Computed values

Crystal; Symmetry; Case; Theory; Remark; Result
Al(CH3)3F/Mo(110); -; -; rev-vdW-DF2; some starts fell apart, so it may be short-lived; "shortest adsorbate-to-substrate Al–Mo bond distance 3.05 Å; shortest adsorbate-to-substrate C–Mo bond distance 2.39 Å; shortest adsorbate-to-substrate H–Mo bond distance 2.08 Å; shortest adsorbate-to-substrate F–Mo bond distance 2.17 Å; longest intra-adsorbate Al-C bond length 2.07 Å; r(C–H) within the adsorbate 1.15 Å"
a-SiO2 surface, F surface density 4.1 nm⁻²; -; ligand transfer F* + Al(CH3)3 → CH3* + AlF(CH3)2, which hands CH3 to a top Si atom (originally bonded to 3 O and 1 F), lateral cell area of 1.45 nm²; r2SCAN+rVV10; one patch of a glass that a learned potential made; d(C–Si) of the new bond in the product 1.83 Å
a-Si3N4 with an areal density of 4.3 per nm² for NH2 and 4.3 per nm² for NH; -; "reaction Mo(C6H6)2 → Mo(C6H6)* + C6H6 at a full inhibitor layer of acetic acid (bound by AcOH + NH2* → C2H3O2* + NH3; 4.3 per nm²), 1.16 nm² periodic slab, gas held at 10 Pa"; transition-state theory on optB88-vdW//r2SCAN+rVV10; "not checked against measurements; a structure isn't fully relaxed; from a constrained structure, not a true saddle; its edge-sharing tetrahedra may be unusually reactive; one patch of a glass that a learned potential made; the slab has a lower form; the true top may be higher; with estimated vibrations"; "log10 of net reaction events per site per second at 150 °C, disregarding competing reactions -9.6; log10 of net reaction events per site per second at 250 °C, disregarding competing reactions -7.2; log10 of net reaction events per site per second at 350 °C, disregarding competing reactions -5.6"
wurtzite AlN(0001) film sandwiched between C-terminated TiC(111) electrodes under short-circuit conditions; -; single-domain film of 8 cation layers, sharp interfaces, rocksalt TiC electrodes strained to the film lattice; TASK on r2SCAN+rVV10 geometries; "the same calculation in r2SCAN+rVV10 missed its lab check; includes any change in the interface's bonding"; electron barrier with polarization pointing away from the electrode minus that with it pointing toward the electrode -3.04 eV
bond-breaking step that turns adsorbed CoHCl into adsorbed CoCl plus hydrogen adatom on Al/Co-terminated CoAl(110); -; -; harmonic transition-state theory on RPBE//rev-vdW-DF2; the program warned about an electronic state; "200 °C forward rate constant, log10(k/s⁻¹) 13.0; 300 °C forward rate constant, log10(k/s⁻¹) 13.1; 400 °C forward rate constant, log10(k/s⁻¹) 13.1; base-10 logarithm of the per-site reverse rate constant in s⁻¹ at 300 °C and unit coverages 10.0"
bare Cu(111); -; "reaction [C5HF6O2]* + HfCl4 → Cl* + [C5HF6O2]HfCl3* at a full inhibitor layer of hexafluoroacetylacetone (enol) (bound by Hhfac → C5HO2F6* + ½ H2; 2.7 per nm²), 1.48 nm² cell"; r2SCAN+rVV10; "not checked against measurements; a higher saddle may lie on the way; the top may be a constrained point on the way into the layer"; saddle-point energy relative to the isolated reactants 0.14 eV
diamond cubic Si; Fd-3m; Sn–F defect pair (Sn_Si–F_i), charge 0, spin 1/2, about Cs symmetry, nucleus: Sn with 1 F at 2.20 Å and 3 Si at 2.51 Å, part of the defect and with the most spin; PBEsol on HSE06 geometries; "this charge is never the stable one; probably depends on the cell's size; the isotropic part lacks core polarization"; "a_iso(¹¹⁹Sn) -821 MHz; axial component b of the tin-119 hyperfine tensor (A∥ = A_iso + 2b) -104 MHz"
Y-doped rocksalt GaN with 8.33% of the cation sites substituted; -; zero stress, one Ga44Y4N48 special quasirandom structure (SQS); HSE06 on r2SCAN+rVV10 geometries; this method missed its lab check; theoretical band gap (counting any defect levels) 1.86 eV
polar orthorhombic (Pca21) Hf0.5Zr0.5O2 with Ca on 3.12% of the cation sites and compensating vacancies on 1.56% of the O sites; -; (001) film at -3% biaxial strain, one quasi-random Zr16Hf15CaO63 cell, uniform polarization reversal with the polar and spacer layers swapping roles; PBEsol; "the same calculation in r2SCAN+rVV10 missed its lab check; real films switch at far lower fields"; "homogeneous-switching coercive field from the path's steepest slope, forward 10.2 MV/cm; intrinsic switching field from the maximum slope of the energy path, backward 9.7 MV/cm"
ScGe; Cmcm; monocrystalline with (011) top facet, current flow in the plane of that facet and normal to [100], zero surface specularity; r2SCAN + a Boltzmann size-effect model; "not checked against measurements; its bulk resistivity comes from a calculation that missed its lab check"; "electrical resistivity at T = 295 K for a square cross-section interconnect line with 5 nm width 89.4 μΩ·cm; electrical resistivity at T = 295 K for a square cross-section interconnect line with 10 nm width 58.7 μΩ·cm; electrical resistivity at T = 295 K for a square cross-section interconnect line with 20 nm width 43.7 μΩ·cm"
amorphous AlN; -; reaction Al-N + NH3 → Al-NH2 + H-N of one molecule with one Al-N bond, at one 1.86 Å bond picked for a low product, with the attacked Al bonded to 4 N, and the leaving N to 4 Al at angles of 94°, 101° and 139° to the bond; rev-vdW-DF2 on r2SCAN+rVV10 geometries; "barely checked against measurements; a learned potential made the glass; other bonds change too; probably about 0.2 eV too low, to judge by coupled cluster on molecules; the search is unsure in glasses with a metal; next to no barrier is left with zero-point energy; the attacked bond doesn't fully break"; transition-state energy above the molecule's lowest state beside the bond 0.11 eV
amorphous In-Ga-Zn-O (In:Ga:Zn = 1:3:2); -; O atom (bonded to 1 In, 1 Ga and 1 Zn at 1.84 to 2.07 Å), defect-free quenched configuration #4; r2SCAN with semicore states; "such values missed their lab check; a learned potential made the glass"; ¹⁷O quadrupolar coupling constant C_Q 5.00 MHz
MgO; Fm-3m; recoiling O atom, bonded to 6 Mg, 184-atom cell at 0 K, kicked about 3° off [111], 53° from pointing at a bonded neighbour, on a line that passes 0.2 Å from the Mg atom 3.6 Å ahead, one trajectory after a recoil of 67.5 eV; r2SCAN molecular dynamics; -; distance between the recoiling atom and its original site 313.99 fs into the recoil 2.76 Å
amorphous In-Ga oxide (In:Ga = 3:1); -; "In atom (bonded to 6 O; 3.32 Å from the defect) at interstitial H (charge +1; as a hydroxyl; nearest metals Ga at 2.4 Å, In at 2.5 Å, Ga at 2.5 Å, In at 2.6 Å and In at 3.3 Å)"; r²SCAN; "such values missed their lab check, which had only other elements; a learned potential made the glass; the sign means little, as η is near 1"; "¹¹⁵In C_Q 141 MHz; quadrupolar asymmetry 0.98"
dissociative electron attachment to gas-phase Fe(OAc)2 forming OAc⁻ and Fe(OAc); -; -; PBE0-D3(BJ)//ωB97X-D3(BJ); "not checked against measurements; a ground state's spin is unsure"; thermochemical threshold at 0 K 1.66 eV
reaction Ru(dmbd)(CO)* → Ru(CO)* + dmbd* on Ru(10-11); -; dmbd: 2,3-dimethylbutadiene; RPBE//rev-vdW-DF2; "close to its periodic image, so may depend on the cell's size; a much lower path may exist; no saddle, and the path may rise further"; peak energy of the proposed reaction pathway with respect to the adsorbed reactant 1.09 eV
the gas-phase dissociative ionization e⁻ + Rh(hfac)(C2H4)2 → Rh(C2H4)2 + hfac⁺ (rearranged) + 2 e⁻; -; hfac: hexafluoroacetylacetonato; PBE0-D3(BJ)//ωB97X-D3(BJ); not checked against measurements; thermochemical threshold at 0 K 14.05 eV
surface reaction AlH(N(CH3)2)(ads) → Al(N(CH3)2)(ads) + H(ads) on NiAl(110) with Al/Ni termination; -; -; harmonic transition-state theory on rev-vdW-DF2; this method missed its lab check on barriers; "200 °C forward rate constant, log10(k/s⁻¹) 11.2; 300 °C forward rate constant, log10(k/s⁻¹) 11.7; 400 °C forward rate constant, log10(k/s⁻¹) 12.1; base-10 logarithm of the per-site reverse rate constant in s⁻¹ at 300 °C and unit coverages 11.2"
dissociative electron attachment to gas-phase MoCl2(NH2) forming NH2⁻ and MoCl2; -; -; r2SCAN-D4//ωB97X-D3(BJ); not checked against measurements; thermochemical threshold at 0 K 3.05 eV
baddeleyite-type HfO2; -; F substituting for O, O site, CN = 3 (Hf), d_avg = 2.08 Å, M = 0 μB (q = +1), 1 μB (q = 0); HSE06; -; "generalized coordinate change ΔQ, charge states +1/0 2.29 amu^½ Å; maximum displacement of any atom between the q = +1 and q = 0 geometries 0.19 Å"
reaction Al(N(CH3)2)2(CH3)* → Al(N(CH3)2)(CH3)* + N(CH3)2* on Al-terminated γ-TiAl(110); -; -; r2SCAN+rVV10//rev-vdW-DF2; "this method puts whole depositions too far uphill; the slab's lower magnetic state isn't used"; surface reaction energy ΔE, each adsorbate in its own cell 0.14 eV
Ti5Si3; P63/mcm; Si on Ti's site, the 4d Ti site; RPBE + dilute-defect thermodynamics; not checked against measurements; low-temperature effective formation energy at exact stoichiometry 3.24 eV
gallium-doped wurtzite AlN (33.3% of cation sites); -; fully relaxed, single Al32Ga16N48 SQS, single domain; HSE06; the same calculation in r2SCAN+rVV10 missed its lab check; "piezoelectric coefficient d33 4.0 pm/V; piezoelectric coefficient d31 -1.8 pm/V; piezoelectric coefficient d15 -2.9 pm/V; effective thin-film piezoelectric constant d33,f, clamped in plane, along c 3.05 pm/V"
amorphous In-Ga-Zn oxide (In:Ga:Zn = 1:1:4); -; "H atom (neighbours Ga at 1.61 Å (which has 3 O), Zn at 2.04 Å (4 O), Zn at 2.21 Å (4 O); nearest O at 2.52 and 2.60 Å) at an O vacancy holding two H (charge 0; as two H on metals; the missing O was bonded to 2 Ga and 1 Zn; nearest metals Zn at 1.9 Å, Ga at 1.9 Å, Ga at 2.1 Å, Ga at 3.0 Å and Ga at 3.1 Å)"; HSE06 on r2SCAN geometries; "such values missed their lab check, which had only other elements; a learned potential made the glass; includes a lasting rearrangement of the glass"; "²H quadrupole coupling constant C_Q 0.065 MHz; quadrupolar asymmetry 0.21"